First-principles data

crystal & case & functional & remark & initial-state ΔBE(Ga 1s) vs. the Ga mean in the defect-free film [eV] & Ga 1s BE shift (initial state only, same atom, defective minus pristine) [eV] \\
\hline
InGaZnO₄ in the amorphous phase & Ga atom (bonded to 4 O; 3.27 Å from the defect) at an O vacancy holding one H (charge +1; as H on metal; the missing O was bonded to 3 In and 1 Zn; nearest metals Zn at 1.8 Å, In at 2.2 Å, In at 2.3 Å, In at 2.5 Å and Zn at 3.0 Å) & r2SCAN & not checked against measurements; a learned potential made the glass; without the cell's charged background, about 0.2 eV higher per unit of positive charge; with the core hole its sign may differ & 0.08 & 0.08 \\